DFT results

Task: estimate the r2SCAN+rVV10 result for the reaction MoCp2H2 → C10H11Mo* + H* (by C-H scission; MoCp2H2 = bis(cyclopentadienyl)dihydridomolybdenum) at a full inhibitor layer of (dimethylamino)trimethylsilane (bound by SiMe3(NMe2) → SiC5H14N* + ½ H2; 2.0 per nm²) on bare Mo(110) (1.54 nm² cell) (remark: not checked against measurements; the inhibitors move aside, over an unknown barrier).
Answer: energy of the adsorbed products relative to the separated reactants -2.26 eV

Q: What does ωB97M-V//ωB97X-D3(BJ) give for the gas-phase dissociation C2F5CN⁻ (much stretched) → C2F5 + CN⁻ (parent molecule: pentafluoropropionitrile) (remark: not checked against measurements)?
A: The dissociation energy (T = 0 K) is 1.23 eV.

Task: estimate the CCSD(T)//ωB97X-D3(BJ) result for Al(C2H5)3 + HI → Al(C2H5)2I + C2H6 (gas-phase protonolysis) (remark: the same calculation in ωB97M-V missed its lab check on activation energies; its basis overbinds saddles with such heavy atoms, so the barrier is probably too low).
Answer: H(TS) − H(separated reactants) at 298 K on the singlet (S = 0) surface -7.0 kJ/mol

Q: What does transition-state theory on r2SCAN+rVV10 give for the reaction SiMe3(NMe2) → C5H14NSi* + H* (by C-H scission; SiMe3(NMe2) = (dimethylamino)trimethylsilane) on CoSi2(111) (bare, Si-Co-Si termination) (10 Pa gas pressure, 1.10 nm² cell) (remark: this method missed its lab check on sticking probabilities; assumes that the H is carried off)?
A: The log10 of the site-normalised net rate (s⁻¹) at 150 °C, parallel reactions not considered is 4.3, the log10 of the site-normalised net rate (s⁻¹) at 250 °C, parallel reactions not considered is 3.9, the log10 of the site-normalised net rate (s⁻¹) at 350 °C, parallel reactions not considered is 3.4 and the log10 of the site-normalised net rate (s⁻¹) at 450 °C, parallel reactions not considered is 3.0.

Q: What does scalar-relativistic r2SCAN give for an isolated neutral Cr–W atom pair (spin-polarized (unrestricted), lowest state found)?
A: The ⟨S²⟩(R = 0.7 Å) is 0.54, the ⟨S²⟩(R = 0.8 Å) is 0.00, the ⟨S²⟩(R = 0.9 Å) is 0.00, the ⟨S²⟩(R = 1 Å) is 0.00, the ⟨S²⟩(R = 1.1 Å) is 0.00 and the ⟨S²⟩(R = 1.2 Å) is 0.11.

Task: estimate the r2SCAN+rVV10 result for the band of the Si-H stretch of SiH bonded to three Si (one mode per cell) at the reacting site before the step SbH3(g) → SbH2* + H* (at two bonded surface atoms (bare Si and bare Si)) on otherwise hydrogen-covered silicon (110) face (A_cell = 1.3 nm²) (remark: not checked against measurements; this method's intensities are noisy on Si and Ge, and weak ones by twofold or more).
Answer: IR intensity per cell with the field normal to the surface 7.5 km/mol

Task: estimate the PBE0-D3(BJ)//ωB97X-D3(BJ) result for the gas-phase ion-pair formation e⁻ + Ta(NtBu)(NEt2)2 → Ta(NEt2)2⁺ (rearranged) + NtBu⁻ + e⁻ (remark: not checked against measurements; a ground state's spin is unsure).
Answer: 0 K thermochemical limit for the reaction 11.05 eV

Q: What does ωB97M-V/SMD//B3LYP-D4 with no outer waters give for the aqueous conversion of [Ti(C5H7O2)(OH)3(H2O)] (distorted octahedral, singlet, ligand bound by 2 carbonyl O) to [TiO(C5H7O2)(OH)(H2O)] (square pyramidal, singlet, ligand bound by 2 carbonyl O) (balanced by liquid water; ligand, in any protonation state: acetylacetonate) (remark: not checked against measurements)?
A: The change in standard Gibbs free energy at 25 °C is 10.2 kJ/mol.

Task: estimate the r²SCAN result for [001](110) slip in rhodium aluminide (Pm-3m) (2% biaxial tensile strain in the plane) (remark: not checked against measurements).
Answer: unstable stacking fault energy γ_usf with relaxation only normal to the slip plane 1548 mJ/m², normalised shear displacement at the peak of the γ-line, out-of-plane relaxation only 0.5 and theoretical shear strength from the maximum slope of the γ-surface slip path, with relaxation only perpendicular to the slip plane 16.29 GPa

Task: estimate the r²SCAN result for wurtzite GaN with Er on 50% of the cation sites (stress-free, one quasi-random Ga24Er24N48 cell, lowest unconstrained path found for polarization reversal in 48 formula units) (remark: not checked against measurements; the saddle is unconfirmed).
Answer: ΔEsw (switching barrier) 47.1 meV per formula unit

Q: What does r2SCAN+rVV10 give for a ferroelectric Pca2_1 Hf0.5Zr0.5O2(001) film sandwiched between Mo(110) electrodes under short-circuit conditions (8 cation planes thick, ordered alloy, bcc Mo strained to fit the film, abrupt single-domain model, polarization counted from cubic fluorite, with Y in place of all the outermost cations and 1/2 O removed for each outermost cation at its top interface, polarized away from the top interface, planes counted from the interface that the polarization points away from) (remark: not checked against measurements)?
A: The out-of-plane polar off-centering of cations relative to anions in cation plane 2 is 0.23 Å, the out-of-plane polar off-centering of cations relative to anions in cation plane 3 is 0.21 Å, the out-of-plane polar off-centering of cations relative to anions in cation plane 4 is 0.21 Å, the out-of-plane polar off-centering of cations relative to anions in cation plane 5 is 0.21 Å, the out-of-plane polar off-centering of cations relative to anions in cation plane 6 is 0.20 Å and the out-of-plane polar off-centering of cations relative to anions in cation plane 7 is 0.19 Å.

Task: estimate the TASK on r2SCAN geometries result for InAs (F-43m) with Be on 3.12% of the In sites (5.6×10²⁰ cm⁻³) (periodic array of neutral dopants, at the undoped r2SCAN+rVV10 lattice, no spin-orbit coupling) (remark: not checked against measurements).
Answer: number of mobile holes per impurity atom 1

Q: What does B3LYP-D4/C-PCM give for the first intermediate in the aqueous cleavage of the Si-N bond of Si(NH2)3-NHSiH3 (a cluster model of silicon nitride) by F⁻ with NH4⁺ (3 further explicit waters, etchant at 1 mol/L, its parts already together, associative path; at this point: adduct)?
A: The Si–N_LG distance (LG: leaving group) is 1.755 Å, the Si–F distance to the incoming group is 1.848 Å and the angle between the newly bound group and the leaving group at the reaction center is 86 °.

Q: What does ωB97M-V//PBE0-D3(BJ) give for gaseous [CuI]2?
A: The ground-state 2S+1 is 1.

Task: estimate the r2SCAN+rVV10 result for a free-standing (100) film of 6 cation layers cut from θ (C2/m) Al2O3 (indexed on a 11.8 × 2.9 × 5.6 Å cell, 2×1 cell, with 2 × (O replaced by NH) on each face per 33 Å² cell) (remark: the same calculation in HSE06 missed its lab check; sensitive to the arrangement of H; the k-mesh can miss a band edge).
Answer: ionization energy from the bulk VBM averaged over both surfaces 5.81 eV

Q: What does B3LYP-D4/C-PCM with no outer waters give for the uncharged aqueous species [TaO(C6H4NO2)(OH)2(H2O)] (distorted octahedral, singlet, ligand bound by 1 carboxyl O and 1 ring N; ligand, in any protonation state: picolinate)?
A: The harmonic frequency of the highest-energy normal mode is 3829 cm^-1.

Q: What does PBEsol give for V_{N}-mediated As_{N} diffusion in rock-salt titanium nitride (path: the lowest for long-range travel) (remark: a rival form or path lies close; not checked against measurements)?
A: The pressure derivative of the migration barrier, dE_m/dP is 6.5 Å^3, the lowest slope of migration energy vs. tensile biaxial strain in the (001) plane among hop orientations is -285 meV/%, the strain derivative of the migration barrier for biaxial strain in the (001) plane (tensile positive), maximum over orientations is -148 meV/%, the minimum strain derivative of the migration barrier over orientations, uniaxial stress along [100] (tensile strain positive) is -119 meV/% and the max. dE_m/dε over orientations (uniaxial stress ∥ [100], tensile ε > 0) is -5 meV/%.

Task: estimate the RPBE//rev-vdW-DF2 result for SiHCl2* → SiHCl* + Cl* on Ir(111).
Answer: transition-state energy relative to the adsorbed reactant 0.49 eV

Q: What does transition-state theory on r2SCAN+rVV10 give for the reaction [C4H9O3P]H* + Hf(NEtMe)4 → [C4H9O3P]Hf(NEtMe)3* + HNEtMe (Hf(NEtMe)4 = tetrakis(ethylmethylamido)hafnium) at a full inhibitor layer of butylphosphonic acid (bound by BuPO3H2 + OH* → PC4H10O3* + H2O; 3.3 per nm²), less one molecule per cell, on amorphous HfO2 with 6.7×10¹⁴ OH/cm² (10 Pa gas pressure, 1.19 nm² cell) (remark: not checked against measurements; an unconfirmed saddle; one patch of a glass that a learned potential made; other bonds change too; the separated products may be too high; with estimated vibrations)?
A: The log10 of the site-normalised net rate (s⁻¹) at 150 °C, parallel reactions not considered is 2.4, the log10 of the site-normalised net rate (s⁻¹) at 250 °C, parallel reactions not considered is 0.9 and the log10 of the site-normalised net rate (s⁻¹) at 350 °C, parallel reactions not considered is -0.1.

Q: What does r2SCAN+rVV10 give for the reaction [C4H10O3Si]H* + Ru(EtCp)2 → [C4H10O3Si]Ru(EtCp)* + EtCpH (Ru(EtCp)2 = bis(ethylcyclopentadienyl)ruthenium) at a full inhibitor layer of butyltrihydroxysilane (bound by Si(nBu)(OH)3 → SiC4H11O3* + H*; 2.8 per nm²) on methylated a-SiO2 representing SiOCH, with surface densities of 2.8 nm⁻² for Si-CH3 and 1.4 nm⁻² for OH (slab cell with a surface area of 1.45 nm²) (remark: not checked against measurements; one patch of a glass that a learned potential made; the slab may have a lower form)?
A: The energy of the transition state with respect to the separated reactants is 1.61 eV, the ETS − EIS, with the adsorbed state as initial state (IS) is 2.41 eV, the energy of the adsorbed products relative to the separated reactants is 0.58 eV and the reaction energy from the separated reactants to the separated products is 2.14 eV.

Task: estimate the LDA on r2SCAN+rVV10 geometries result for La in place of Hf at the 180° domain wall on (100) in polar orthorhombic (Pca21) Hf0.5Zr0.5O2 (with the tetragonal pattern kept and the polar layers in register, cations ordered in planes that alternate along c, charge -1, defect at (0, 0, 0) of the non-polar parent's cell, one defect per 51 Å² of wall, wall moving with oxygen staying in its cation tetrahedron) (remark: not checked against measurements; the fixed cell favours places midway through a step; depends on the cell's width; no true barrier, as the top lies below an end in this method; uncorrected for its images' field, which can attract the wall).
Answer: barrier to the wall stepping through the defect in the more favourable direction -0.004 eV and barrier to the wall stepping through the defect in the less favorable direction 0.000 eV

Q: What does r2SCAN+rVV10 give for one Co atom on free-standing monolayer 1H-WSe2 with two Se vacancies, one in each face and as close as they can be (remark: this method missed its lab check)?
A: The E_sheet + E_free atom − E_sheet+atom at the most stable site is 3.37 eV, the ETS (through-sheet penetration, free atom = 0) is -1.89 eV, the energy of the Co atom at its global minimum site, bulk Co as reference is 1.52 eV, the saddle-point energy for Co permeation through the sheet, relative to bulk Co is 3.01 eV, the energy relative to an adatom on the pristine sheet at its deepest site is -1.66 eV and the ΔETS for passing through the sheet (ref. adatom on pristine sheet) is -0.18 eV.

Q: What does transition-state theory on HSE06-D3(BJ)//r2SCAN+rVV10 give for the reaction Si3H8(g) + H* → SiH3* + Si2H6(g) (exchange with a surface group; the molecule's Si atom gives one of its own H atoms to the leaving group, and takes the surface's) at a surface Ge atom next to Si on hydrogen-covered silicon (001) 2×1 surface (lateral cell area of 2.36 nm²) (remark: not checked against measurements)?
A: The log10[k(800 °C)/s⁻¹], starting from the adsorbed state is 4.6 and the log10[k(1000 °C)/s⁻¹], starting from the adsorbed state is 5.9.

Q: What does r2SCAN+rVV10 give for a slab model of the monoclinic ZrO2 (-111) surface (P21/c, free-standing, 5 cation layers) (NH-for-O exchange at a coverage of 2 per 44 Å² on each surface) (remark: not checked against measurements)?
A: The ⟨q_Bader⟩ of cations in cation layer 1 (surface layer = 1, average of both faces) is 2.60 e, the ⟨q_Bader⟩ of cations in cation layer 2 (surface layer = 1, average of both faces) is 2.66 e and the ⟨q_Bader⟩ of cations in cation layer 3 (surface layer = 1, average of both faces) is 2.67 e.

Q: What does CCSD(T)//ωB97X-D3(BJ) give for gaseous AlMe3(CO) (name: carbonyltrimethylaluminium) (remark: not checked against measurements)?
A: The ionization energy without geometry relaxation is 9.61 eV, the AIE is 8.64 eV, the adiabatic electron affinity (EA_a) is 0.51 eV and the vertical photodetachment energy of the anion is 1.43 eV.

Q: What does PBEsol ΔSCF on r2SCAN geometries give for a C interstitial complexed with substitutional Mg in diamond (carbon) (charge -2, atom: C with 4 C at 1.33 to 1.52 Å, part of the defect) (remark: such values missed their lab check)?
A: The C 1s XPS chemical shift relative to the defect-free host is -2.64 eV.

Q: What does r²SCAN give for Mo substituting for Al in Al7BN8 (Cm) (chemically ordered alloy, 4b site, 4 N neighbors, mean bond length 1.90 Å) (remark: the spin is unsure)?
A: The number of unpaired electrons in the +3 charge state is 0.0, the number of unpaired electrons in the +2 charge state is 1, the number of unpaired electrons in the +1 charge state is 2, the number of unpaired electrons in the -2 charge state is 3, the local magnetic moment on the Mo atom in charge state +2, within its PAW sphere is 0.79 μ_B and the local magnetic moment on the Mo atom in charge state +1, within its PAW sphere is 1.57 μ_B.

Q: What does LDA give for rutile-structured TiO2 with Ti-site co-substitution of 1 Y and 1 Sb per 8-f.u. supercell (lowest in energy of the arrangements tried, relaxed to σij = 0, C2 space group, indexed on the ideal rutile cell with a ≤ b) (remark: not checked against measurements)?
A: The a is 4.627 Å, the length of lattice vector b is 4.627 Å, the lattice parameter c is 3.031 Å, the volume per f.u. is 32.44 Å^3 and the maximum deviation from 90° of the angles between lattice vectors is 1.1 °.

Q: What does HISS give for the nitrogen-on-oxygen substitutional defect in amorphous indium-gallium-zinc oxide (In:Ga:Zn molar ratio of 2:1:1) (O site initially coordinated by four In (2.10, 2.17, 2.19, 2.38 Å), Fermi level at the CBM, chemical potentials from ½N2 and ½O2) (remark: a learned potential made the glass; not checked against measurements, and a related check on crystals missed; a single hole may be bound too weakly; one site in one model)?
A: The defect formation energy E^f[X^q] for q = 0 is 4.81 eV.

Q: What does DD-PBE0 on HSE06 geometries give for Cl on C's site in 3C-SiC (F-43m) (3C polytype, charge +2, spin 1/2, about Td symmetry, nucleus: C with 4 Si at 1.88 to 1.89 Å, 5.25 Å from the atom with the most spin, mean of 4 alike) (remark: the cell is far too small for this state)?
A: The isotropic ¹³C hyperfine coupling constant is 11.4 MHz, the ¹³C anisotropic hyperfine parameter b (A∥ = a + 2b) is 0.02 MHz and the atomic spin population (Voronoi partitioning) is 0.002 electrons.

Q: What does RPBE on rescaled r2SCAN geometries give for an isolated [0001] wire in vacuum, 0.64 nm in diameter, of ruthenium (P6_3/mmc) (longitudinal transport at 300 K, 10 atoms per period) (remark: not checked against measurements)?
A: The G_ball (ΔEF = -0.2 eV) is 3.66 G₀, the G_ball (ΔEF = -0.1 eV) is 3.96 G₀, the G_ball (ΔEF = +0.1 eV) is 3.59 G₀ and the G_ball (ΔEF = +0.2 eV) is 4.16 G₀.

Task: estimate the r2SCAN-D4//ωB97X-D3(BJ) result for gaseous B(CO) (name: carbonylboron) (remark: not checked against measurements).
Answer: ionization energy without geometry relaxation 10.03 eV, AIE 9.61 eV, electron affinity (vertical) 1.33 eV, adiabatic electron affinity (EA_a) 1.48 eV and vertical photodetachment energy of the anion 1.53 eV